Computed values

Within HSE06 hybrid DFT, Pb incorporated on the Mg sublattice (PbMg) in magnesium monoxide (Fm-3m) (Δμi = 0 for all elements, relative to the elemental phases) (remark: not checked against measurements) is found to have a defect formation enthalpy with the Fermi energy at midgap of 7.58 eV, an energetically most favorable charge state, Fermi level halfway between VBM and CBM of 0.00 e, a defect formation energy ΔHD,q (q = +2, EF = EV) of 1.59 eV, a defect formation energy ΔHD,q (q = +1, EF = EV) of 4.48 eV and a defect formation energy ΔHD,q (q = 0, EF = EV) of 7.58 eV. Within HSE06 hybrid DFT, Li at an interstitial site (Li_i) in α-germanium(II) telluride (Δμi = 0 for all elements, relative to the elemental phases) (remark: a lower state may be missing; not checked against measurements) is found to have a defect formation enthalpy with the Fermi energy at midgap of -0.40 eV, an energetically most favorable charge state, Fermi level halfway between VBM and CBM of 1 e and a defect formation energy ΔHD,q (q = +1, EF = EV) of -0.77 eV. Within HSE06 hybrid DFT, interstitial Cu in alpha-Al2O3 (R-3c) (with the pure elements as reservoirs) (remark: a lower state may be missing; not checked against measurements) is found to have a defect formation enthalpy with the Fermi energy at midgap of 5.56 eV, an energetically most favorable charge state, Fermi level halfway between VBM and CBM of 1 e, a defect formation energy ΔHD,q (q = +3, EF = EV) of -2.01 eV, a defect formation energy ΔHD,q (q = +2, EF = EV) of -1.26 eV, a defect formation energy ΔHD,q (q = +1, EF = EV) of 1.51 eV and a defect formation energy ΔHD,q (q = -1, EF = EV) of 15.95 eV. Ge incorporated on the Y sublattice (GeY) in beta-yttrium(III) fluoride (Δμi = 0 for all elements, relative to the elemental phases) was studied in r²SCAN with HSE06 band edges (remark: not checked against measurements), where its defect formation enthalpy with the Fermi energy at midgap equals 9.38 eV and its energetically most favorable charge state, Fermi level halfway between VBM and CBM equals -1 e. As incorporated on the Ge sublattice (AsGe) in argutite (germanium(IV) oxide) (Δμi = 0 for all elements, relative to the elemental phases) was studied in HSE06 hybrid DFT (remark: a lower state may be missing; not checked against measurements), where its defect formation enthalpy with the Fermi energy at midgap equals 1.55 eV, its energetically most favorable charge state, Fermi level halfway between VBM and CBM equals 1 e and its defect formation energy ΔHD,q (q = +1, EF = EV) equals -0.36 eV. Within rev-vdW-DF2 with HSE06 band edges, Mg incorporated on the Zr sublattice (MgZr) in zirconium(IV) silicate (I4_1/amd) (Δμi = 0 for all elements, relative to the elemental phases) (remark: not checked against measurements) is found to have a defect formation enthalpy with the Fermi energy at midgap of 4.33 eV and an energetically most favorable charge state, Fermi level halfway between VBM and CBM of -2 e. Re incorporated on the Si sublattice (ReSi) in alpha-quartz silicon(IV) oxide (P3_221) (Δμi = 0 for all elements, relative to the elemental phases) was studied in HSE06 hybrid DFT (remark: a hybrid suits this metal reservoir poorly; not checked against measurements), where its defect formation enthalpy with the Fermi energy at midgap equals 7.75 eV, its energetically most favorable charge state, Fermi level halfway between VBM and CBM equals 0.00 e, its defect formation energy ΔHD,q (q = +2, EF = EV) equals 2.32 eV, its defect formation energy ΔHD,q (q = +1, EF = EV) equals 3.88 eV, its defect formation energy ΔHD,q (q = 0, EF = EV) equals 7.75 eV and its defect formation energy ΔHD,q (q = -1, EF = EV) equals 13.59 eV. Cu at an interstitial site (Cu_i) in alpha-germanium(II) selenide (Δμi = 0 for all elements, relative to the elemental phases) was studied in r²SCAN+rVV10 with HSE06 band edges (remark: a lower state may be missing; not checked against measurements), where its defect formation enthalpy with the Fermi energy at midgap equals 0.84 eV and its energetically most favorable charge state, Fermi level halfway between VBM and CBM equals 1 e. Within rev-vdW-DF2 with HSE06 band edges, N incorporated on the F sublattice (NF) in alpha-calcium difluoride (Δμi = 0 for all elements, relative to the elemental phases) (remark: not checked against measurements) is found to have a defect formation enthalpy with the Fermi energy at midgap of 8.81 eV and an energetically most favorable charge state, Fermi level halfway between VBM and CBM of 0.00 e. Within rev-vdW-DF2 with HSE06 band edges, B incorporated on the S sublattice (BS) in wurtzite cadmium monosulfide (P6_3mc) (Δμi = 0 for all elements, relative to the elemental phases) (remark: not checked against measurements) is found to have a defect formation enthalpy with the Fermi energy at midgap of 4.52 eV and an energetically most favorable charge state, Fermi level halfway between VBM and CBM of 1 e. Within HSE06 hybrid DFT, Cl at an interstitial site (Cl_i) in dizinc stannate (P4_122) (Δμi = 0 for all elements, relative to the elemental phases) (remark: a lower state may be missing; not checked against measurements) is found to have a defect formation enthalpy with the Fermi energy at midgap of 3.24 eV, an energetically most favorable charge state, Fermi level halfway between VBM and CBM of 1 e, a defect formation energy ΔHD,q (q = +1, EF = EV) of 1.57 eV and a defect formation energy ΔHD,q (q = -1, EF = EV) of 7.20 eV. Ge incorporated on the Ga sublattice (GeGa) in zinc-blende gallium(III) antimonide (F-43m) (Δμi = 0 for all elements, relative to the elemental phases) was studied in r²SCAN+rVV10 with HSE06 band edges (remark: an unsure finite-size correction; not checked against measurements), where its defect formation enthalpy with the Fermi energy at midgap equals 1.00 eV and its energetically most favorable charge state, Fermi level halfway between VBM and CBM equals 1 e.